DFT (PBEsol) gives randomly placed Br atoms on Ir sites in Ir in Fm-3m (5.8 per 100 lattice sites) a shortest Br–Br distance of 2.87 angstrom, a smallest separation between any bromine atom and its nearest iridium neighbour of 2.42 angstrom and a shortest Ir–Ir distance of 2.59 angstrom.